crystal; space group; theory; remark; result
B2Al4As5P; P3m1; PBEsol; doubtful: the gap is so narrow that the bands may be inverted; average electron effective mass 0.12 mₑ
tetragonal RbKMgSnTe4; P4222; revTPSS; doubtful: it includes the strain energy of another functional's geometry; enthalpy of formation -0.75 eV atom⁻¹
B4Al3Sb4As3; Imm2; r²SCAN; -; "ρ_calc 4.879 g cm⁻³; nearest-neighbor distance averaged over all atoms 2.338 angstrom; cell parameter a 3.797 angstrom; b 3.824 angstrom; unit-cell parameter c 39.19 angstrom; average distance from the B site to its 4 nearest neighbors 2.243 angstrom"
orthorhombic LuCrB4; Cmmm; OFR2; -; D(E) averaged from about 0.4 eV below to about 0.4 eV above E_F 0.216 states/eV per atom
monoclinic ordered GaTe0.25Se0.75; Cm; HSE06+D3; -; total energy with respect to the Pm-ordered phase -3.303 meV per atom
orthorhombic AuGe4; Ccce; LDA; doubtful: the k-mesh, or the interpolation on it, may be too coarse; D(E) averaged from about 0.2 eV below to about 0.2 eV above E_F 0.401 states/eV per atom
tetragonal TiPt4Al3; P4/mmm; PBEsol; -; enthalpy of formation -0.95 eV atom⁻¹
hexagonal LaCuO2; P63/mmc; HSE06; -; "computed direct gap E_g,dir 4.008 eV; median optical excitation energy 8.855 eV"